First-principles data

bare Co(0001), C atom (in CH3Al; bonded to 3 H and Al) of reacted AlMeCl2 (split into CH3Al (on Co) and 2 × Cl (on Co)), coverage 1.19 per nm² | RPBE ΔSCF on r²SCAN+rVV10 geometries (remark: not checked against measurements; other products may be lower; the hole is probably overscreened in this small cell) | core-level C 1s binding-energy shift (relative to C bonded to 3 H and Al in gaseous AlMeCl2, after adding the adsorbate-free surface's work function): -1.97 eV
(0001)-oriented α-Al2O3 with its surface hydroxylated to 15.3 bridging OH per nm², C atom (in a molecule with no bond to the surface; bonded to 3 H and Si; one of 3 alike) of intact adsorbed SiMe3(OEt), surface coverage 0.73 nm⁻² | r²SCAN ΔSCF on r²SCAN+rVV10 geometries (remark: not checked against measurements) | core-level C 1s binding-energy shift (relative to C bonded to 3 H and Si in gaseous SiMe3(OEt)): -0.78 eV | initial-state part of the C 1s shift (relative to C bonded to 3 H and Si in gaseous SiMe3(OEt)): 0.06 eV | final-state (screening) part of the C 1s shift (relative to C bonded to 3 H and Si in gaseous SiMe3(OEt)): -0.84 eV
α-cristobalite SiO2(101) surface with 4.9 single silanol groups per nm², C atom (in C9H24HfN3; bonded to 3 H and N; one of 3 alike) of the adsorbed product of the step O-H* + Hf(NEtMe)4 → O-Hf(NEtMe)3* + HNEtMe, surface coverage 0.61 nm⁻² | r²SCAN ΔSCF on r²SCAN+rVV10 geometries (remark: not checked against measurements; the product may have lower forms) | core-level C 1s binding-energy shift relative to C bonded to 3 H and N in gaseous Hf(NEtMe)4, a mean over 4 such atoms: -0.24 eV | C 1s ΔEi, initial-state part, relative to C bonded to 3 H and N in gaseous Hf(NEtMe)4, averaged over 4 such atoms: 0.34 eV | final-state (screening) contribution to the C 1s core-level shift relative to C bonded to 3 H and N in gaseous Hf(NEtMe)4, a mean over 4 such atoms: -0.58 eV
hydroxylated (-111) face of monoclinic-phase HfO2 bearing 2.3 terminal and 2.3 bridging OH groups per square nanometer, C atom (bonded to 2 H and 2 C; one of 2 alike) of intact adsorbed BuOH, surface coverage 0.76 nm⁻² | HSE06 ΔSCF on r²SCAN+rVV10 geometries (remark: not checked against measurements) | core-level C 1s binding-energy shift (relative to C bonded to 2 H and 2 C in gaseous BuOH, a mean over 2 such atoms): 0.06 eV
bare m-ZrO2(-111) surface, C atom (bonded to H and 2 C; one of 4 alike) of intact adsorbed benzotriazole, surface coverage 0.75 nm⁻² | HSE06 ΔSCF on r²SCAN+rVV10 geometries (remark: not checked against measurements) | core-level C 1s binding-energy shift (relative to C bonded to H and 2 C in gaseous benzotriazole, a mean over 4 such atoms): 0.26 eV
clean (110) surface of molybdenum, C atom (bonded to 3 H and C; one of 3 alike) of intact adsorbed tBuOH, surface coverage 0.89 nm⁻² | RPBE ΔSCF on r²SCAN+rVV10 geometries (remark: not checked against measurements) | core-level C 1s binding-energy shift (relative to C bonded to 3 H and C in gaseous tBuOH, after adding the adsorbate-free surface's work function): -1.07 eV
p(2×2)-O/Ir(111) (0.25 ML, fcc hollow), C atom (in C7H9; bonded to H and 2 C; C-C 1.39 to 1.40 Å) of the adsorbed product of the step Ru(EtCp)2 → Ru(EtCp)* + EtCp*, surface coverage 0.98 nm⁻² | RPBE ΔSCF on r²SCAN+rVV10 geometries (remark: not checked against measurements; the product may have lower forms) | core-level C 1s binding-energy shift (relative to C bonded to H, 2 C and Ru in gaseous Ru(EtCp)2, the lower in binding energy of 2 such, after adding the adsorbate-free surface's work function): -0.49 eV
AlN(0001) with 3/4 ML of F (1 ML = one per top-layer Al atom), C atom (in C3H9Si; bonded to 3 H and Si; one of 3 alike) of reacted SiMe3Cl (split into C3H9Si (on F) and Cl (on Al)), surface coverage 1.00 nm⁻² | PBEsol ΔSCF on r²SCAN+rVV10 geometries (remark: not checked against measurements; the slab has an unscreened polarization field; other products may be lower) | C 1s binding energy shift relative to C bonded to 3 H and one Si in gas-phase SiMe3Cl: -0.78 eV
hydroxylated w-ZnO(10-10), 3.0 OH_t + 3.0 OH_b + 3.0 H2O per nm², C atom (in C5H7O2; bonded to H and 2 C) of reacted acetylacetone (enol) (split into C5H7O2 (on Zn) and H (on O)), surface coverage 0.75 nm⁻² | HSE06 ΔSCF on r²SCAN+rVV10 geometries (remark: not checked against measurements; other products may be lower) | C 1s core-level shift (CLS) referenced to the C with H and 2 C as bonded neighbors in an isolated Hacac molecule: -1.18 eV
hydroxylated anatase TiO2(001) surface (4.7 terminal OH/nm²), C atom (in C8H26N4Zr; bonded to 3 H and N; one of 8 alike) of reacted Zr(NMe2)4 (turned into C8H26N4Zr (with H2 from the slab, on O)), surface coverage 0.78 nm⁻² | HSE06 ΔSCF on r²SCAN+rVV10 geometries (remark: not checked against measurements; the real surface's full reconstruction is left out; other products may be lower) | C 1s CLS relative to gas-phase Zr(NMe2)4 reference (C bonded to 3 H and N, mean over 8 atoms): 0.33 eV
structurally distorted (100)-oriented cubic TaN with a bare surface, C atom (bonded to 2 H and 2 C; 2.7 Å above the adsorbate-free surface's top heavy atom) of intact adsorbed BuSH, surface coverage 0.65 nm⁻² | RPBE ΔSCF on r²SCAN+rVV10 geometries (remark: not checked against measurements; the thin slab distorts; the surface is metastable, as it has a lower form; the slab is probably too thin, so it may be 0.4 eV off; the hole is probably overscreened in this small cell) | core-level C 1s binding-energy shift (relative to C bonded to 2 H and 2 C in gaseous BuSH, 1.52 and 1.53 Å from its heavy neighbours, after adding the adsorbate-free surface's work function): -1.39 eV
bare Ta(110), C atom (in C14H17Ru; bonded to H, 2 C and Ru, and to Ta of the surface) of reacted Ru(EtCp)2 (split into C14H17Ru (on Ta) and H (on Ta)), coverage 0.81 per nm² | RPBE ΔSCF on r²SCAN+rVV10 geometries (remark: not checked against measurements; other products may be lower) | core-level C 1s binding-energy shift (relative to C bonded to H, 2 C and Ru in gaseous Ru(EtCp)2, the lower in binding energy of 2 such, after adding the adsorbate-free surface's work function): -0.33 eV
clean (110)-oriented InP surface, C atom (bonded to 3 H and Si; one of 2 alike) of intact adsorbed SiMe2(NMe2)2, surface coverage 0.68 nm⁻² | r²SCAN ΔSCF on r²SCAN+rVV10 geometries (remark: not checked against measurements) | C 1s photoemission peak shift on the binding-energy scale, taking C coordinated to 3 H and one Si in vapor-phase SiMe2(NMe2)2 as zero: -0.10 eV | initial-state contribution to the C 1s core-level shift relative to C bonded to 3 H and Si in gas-phase SiMe2(NMe2)2: 1.13 eV | ΔE_final(C 1s) (screening part of the BE shift, vs C bonded to 3 H and Si in gas-phase SiMe2(NMe2)2): -1.23 eV
4H-SiC, magnesium substitutional on silicon adjacent to a fluorine substitutional on carbon, 4H polytype, charge +1, on the Si site with 4 C at 1.88 to 1.89 Å and the C site with 4 Si at 1.88 to 1.90 Å, atom: C with 3 Si at 1.81 to 1.83 Å and 1 Mg at 2.05 Å, 2.1 Å from the defect | r²SCAN ΔSCF (remark: such values missed their lab check) | C 1s core-level shift relative to the same site in the perfect crystal: -0.92 eV | C 1s binding energy minus its site-averaged value in the defect-free lattice: -0.94 eV | C 1s initial-state CLS vs. the equivalent site in defect-free bulk: -0.92 eV | final-state contribution to the C 1s core-level shift relative to the same site in the perfect crystal: 0.00 eV
SiO2/4H-SiC(1-100), C atom (bonded to 4 Si at 1.89 to 1.99 Å; 3.0 Å from the defect's centre; 1.9 Å into the 4H-SiC from the interface) at a C vacancy (charge 0; 3.7 Å into the 4H-SiC from the interface) in a stack | r²SCAN ΔSCF on HSE06 geometries (remark: atoms' shifts narrowly missed their lab check; one small model of the interface) | C 1s binding energy shift with respect to the same atom without the defect: 0.18 eV
non-crystalline Ta2O5 carrying 4.7 OH per nm² of surface, C atom (bonded to H and 2 C; one of 3 alike) of intact adsorbed pyridine, surface coverage 0.79 nm⁻² | PBEsol ΔSCF on r²SCAN+rVV10 geometries (remark: not checked against measurements; one small patch, and a learned potential made the glass; the surface is metastable, as it has a lower form) | shift in C 1s binding energy relative to C with H and 2 C neighbours in gas-phase pyridine, averaged over 3 such atoms: -0.88 eV
clean (100)-oriented TiN surface, C atom (bonded to H and 2 C, and to Ti of the surface; one of 2 alike) of intact adsorbed CoCp(CO)2, surface coverage 0.86 nm⁻² | r²SCAN ΔSCF on r²SCAN+rVV10 geometries (remark: not checked against measurements; partly dissociated, with a bond stretched by over 18%) | core-level C 1s binding-energy shift (relative to C bonded to H, 2 C and Co in gaseous CoCp(CO)2, after adding the adsorbate-free surface's work function): -3.86 eV | initial-state part of the C 1s shift (relative to C bonded to H, 2 C and Co in gaseous CoCp(CO)2, after adding the adsorbate-free surface's work function): -1.73 eV | final-state (screening) part of the C 1s shift (relative to C bonded to H, 2 C and Co in gaseous CoCp(CO)2, after adding the adsorbate-free surface's work function): -2.13 eV
bare Ru(0001), C atom (in C2H6N; bonded to 3 H and N; one of 2 alike) of reacted Ta(NMe2)5 (split into C8H24N4Ta (on Ru) and C2H6N (on Ru)), coverage 0.99 per nm² | r²SCAN ΔSCF on r²SCAN+rVV10 geometries (remark: not checked against measurements; other products may be lower) | C 1s XPS chemical shift vs. C bonded to 3 H and N in gas-phase Ta[N(CH3)2]5 (adsorbate-free surface work function added): -0.27 eV